First-principles data

compound  space group  system  theory  result
HfZr2O6  Immm  -  HSE06@PBE  theoretical lowest direct bandgap 5.642 eV
MoCrNi2  P4/mmm  +1.2% biaxial strain in the (001) plane  PET-MAD-S 1.6 (machine-learned potential)  average volume per atom 12 Å³ per atom
SnGeSi$_2$O$_8$  C2  (010) biaxial strain, ε = +2%  r²SCAN  longest Si bond length in the first coordination shell 1.627 Å; lattice strain Δd/d$_0$ of the (010) planes -0.647 %
Ag$_4$MnAuO$_5$  Cmcm  -  PBE+U  maximum spin magnetic moment on a single atom 3.850 Bohr magnetons